Computed values

At the r²SCAN ΔSCF on r²SCAN+rVV10 geometries level, a Hf atom (in C6H15HfO3; bonded to 3 O, and to 2 O of the surface) of the adsorbed product of the step O-H* + Hf(OEt)4 → O-Hf(OEt)3* + EtOH on α-cristobalite SiO2(101) with 4.9 single silanols per nm² (coverage 0.61 per nm²) (remark: its lab check passed, but had no case like this; its calibration, in a metal, may not carry over; the product may have lower forms; less sure for a transition metal in a compound) shows a core-level Hf 4f7/2 binding energy (from the vacuum level of the adsorbate-free surface, calibrated to one measured line) of 21.72 eV.
According to r²SCAN ΔSCF on r²SCAN+rVV10 geometries, a surface Hf atom (bonded to 6 O, and to O of the adsorbate; 3.1 Å below the adsorbate-free surface's top heavy atom; one of 2 alike) beside adsorbed atomic O on a-HfO2 (6.7 OH/nm²) (surface coverage 0.84 nm⁻²) (remark: its lab check passed, but had no case like this; one small patch, and a learned potential made the glass; its calibration, in a metal, may not carry over; a bond of the surface opens; less sure for a transition metal in a compound) has a core-level Hf 4f7/2 binding energy (from the vacuum level of the adsorbate-free surface, calibrated to one measured line) of 20.75 eV.